| crystal | system | method | relative DMFT spectral weight of the magnetic ions at the poorer gap edge (taken as 0 for no gap or a gap set by a wide band) [%] |
|---|---|---|---|
| 3R-AgNiO2 | double counting: following, kelvin: 600 | PBEsol+DMFT at 600 K | 0.0 |
| pyrite-type NiSe2 | double counting: fixed, kelvin: 600 | PBEsol+DMFT at 600 K with a fixed double counting | 0.0 |